Computed values

Within optPBE-vdW, a neutral P vacancy defect (site 1 of 3) in monoclinic InGa6P3Sb4 (Cm) (42-atom cell, μi = μi(pure element)) (remark: doubtful: it includes the strain energy of another functional's geometry) is found to have an energy of formation of 2.25 eV.
MgCuP (P63/mmc) was studied in r2SCAN+D3(BJ), where its enthalpy of formation equals -0.47 eV per atom.
Within SevenNet-0+D3(BJ) (machine-learned potential), rhombohedral potassium niobate (R3m) is found to have a K0 of 123 GPa. In experiments on KNbO3 (perovskite, Amm2), the bulk modulus is 138 GPa.
Se on the S site (site 4 of 5) in monoclinic Sn2Mo2S7Te (Cm) (1 in every 28 substituted) was studied in DFT (PBEsol), where its near-Fermi-level density of states (DOS, window half-width ≈ 0.4 eV) equals 0.415 states/eV per atom.
Within EAM (force field), monoclinic ZrTiPt10 (C2/m) is found to have a volume per atom of 15.9 Å³/atom.
Within DFT (PBEsol), cubic WCrFeAl (F-43m) is found to have a near-Fermi-level density of states (DOS, window half-width ≈ 0.2 eV) of 0.916 states/eV per atom, a ⟨vF⟩ of 1.995 10⁵ m/s, a near-EF spin polarization of -69.60 %, a polycrystalline shear modulus in the Voigt-Reuss-Hill approximation of 121.7 GPa, an aggregate Young's modulus Y (VRH) of 313.1 GPa and an elastic modulus C11 of 377.6 GPa.
Within HSE06 hybrid DFT, the (110) surface of LaYNi2Ge4 (Amm2) (4.4 Å film) is found to have a near-Fermi-level density of states (DOS, window half-width ≈ 0.2 eV) of 0.321 states/eV per atom.
Ti2V2C3 (C2/m) was studied in DFT-LDA, where its near-Fermi-level density of states (DOS, window half-width ≈ 0.2 eV) equals 0.406 states/eV per atom.
Within r2SCAN+SOC, Zn on the Ga site in tetragonal In2Ga2AlSb5 (I-4m2) (1 in every 6 substituted) (remark: doubtful: it includes the strain energy of another functional's geometry) is found to have a substitution energy of 0.44 eV.
trigonal CoNiW2P4 (P-3m1) was studied in DFT (PBEsol), where its near-Fermi-level density of states (DOS, window half-width ≈ 0.4 eV) equals 0.316 states/eV per atom.
Within HSE06+D3(BJ), Sb substituting for Pt in 1T-PtSe2 (P-3m1) (1 in 9) is found to have a near-Fermi-level density of states (DOS, window half-width ≈ 0.4 eV) of 0.196 states/eV per atom.
an orthorhombic SrInSn4(010) slab (Immm) (thickness t = 7.0 Å) was studied in HSE06 hybrid DFT (remark: doubtful: it includes the strain energy of another functional's geometry), where its surface energy σ equals 0.61 J/m².
Na on the La site in rhombohedral perovskite lanthanum gallate (1 in every 6 substituted) was studied in r2SCAN meta-GGA, where its total spin moment ms of the cell equals 2 μB and its largest on-site spin moment equals 0.302 μB.
Within SevenNet-0 (machine-learned potential), a neutral Hf vacancy defect in tetragonal Hf2RuGe2 (P4/mbm) (30-atom cell, μi = μi(pure element)) is found to have an energy of formation of 2.18 eV.
a tetragonal Zr4NS(110) slab (I41md) (thickness t = 8.4 Å) was studied in optB86b-vdW, where its near-Fermi-level density of states (DOS, window half-width ≈ 0.2 eV) equals 0.983 states/eV per atom.
Within r2SCAN meta-GGA, a neutral Ca vacancy in Ca2Au8Sn (P-1) (33-atom cell, from the pure elements) (remark: doubtful: it includes the strain energy of another functional's geometry) is found to have an energy of formation of 2.94 eV.
Within HSE06 hybrid DFT, a neutral Ge interstitial in GeSi2 (Pmna) (24-atom cell, Si-rich) (remark: doubtful: it includes the strain energy of another functional's geometry) is found to have an energy of formation of 4.21 eV.
a tetragonal YTOS(101) slab (I4/mmm) (thickness t = 3.7 Å) was studied in r2SCAN+rVV10, where its calculated electronic band gap equals 1.88 eV. Experimentally, bulk Y2Ti2O5S2 (I4/mmm) has a band gap of 1.9 eV.
Within vdW-DF2, a tetragonal Sr2ScO3Cl(100) slab (P4/nmm) (thickness t = 8.1 Å) is found to have an ionization potential (IP) of 4.94 eV.
Within r2SCAN+D3(BJ), a two-dimensional (2D) nanosheet of monoclinic InGaSSe (Cm) (3-layer) is found to have an avg. NN distance rNN of 2.425 Å, a thickness excluding van der Waals radii of 12.74 Å and a mean interlayer distance of 4.838 Å.
Within PET-MAD-S 1.6 (machine-learned potential), Ba2MgAsSb (Cmc21) is found to have a K0 of 33 GPa.
The (100) surface of PdAu (Pmma) (9.3 Å film) was studied in DFT (PBEsol), where its near-Fermi-level density of states (DOS, window half-width ≈ 0.2 eV) equals 0.870 states/eV per atom.
Within r2SCAN meta-GGA, a rhombohedral ScPd4Ga2Al(10-10) slab (R-3m) (thickness t = 3.8 Å) is found to have an avg. NN distance rNN of 2.520 Å, a slab thickness between the outermost nuclei of 2.853 Å and a shortest nearest-neighbor distance of 2.382 Å.
Within rSCAN, orthorhombic Mg2RhIn (Cmcm) is found to have a near-Fermi-level density of states (DOS, window half-width ≈ 0.4 eV) of 0.413 states/eV per atom.
Within rVV10+SOC, an orthorhombic K2TlCl3(001) slab (Immm) (thickness t = 20.0 Å) is found to have a calculated lowest direct band-gap energy E_dir of 3.306 eV.
Vanadium on the In site in B1 indium monoselenide (V doping level: 6.25%) was studied in r2SCAN meta-GGA, where its lattice parameter along the a axis equals 5.837 Å, its average bond length at the dopant site (6 nearest neighbors) equals 2.698 Å and its atomic volume change ΔΩ/Ω0 equals -1.217 %.
A two-dimensional (2D) nanosheet of trigonal Hf3S4Se2 (P31m) (1L nanosheet) was studied in rVV10, where its enthalpy of formation equals -1.47 eV per atom.
A two-dimensional (2D) nanosheet of tetragonal bismuth chloride oxide (1L nanosheet) was studied in r2SCAN+D3(BJ), where its avg. NN distance rNN equals 2.560 Å, its thickness excluding van der Waals radii equals 5.330 Å and its lattice parameter along the a axis equals 3.855 Å.
A neutral Sb vacancy (5-fold site) in Ca2Rh4InSb3 (P-4m2) (30-atom cell, from the pure elements) was studied in r2SCAN meta-GGA, where its energy of formation equals 3.72 eV.
Sc8Hf2Zr (P-1) was studied in HSE06 hybrid DFT (remark: doubtful: it includes the strain energy of another functional's geometry), where its enthalpy of formation equals 0.07 eV per atom.
hexagonal ZrPdSn (P63/mmc) was studied in BEEF-vdW (remark: doubtful: it includes the strain energy of another functional's geometry), where its enthalpy of formation equals -0.63 eV per atom.
Within MACE-MPA-0 (machine-learned potential), orthorhombic LaCo2SiN (Cmcm) is found to have an enthalpy of formation of -0.78 eV per atom.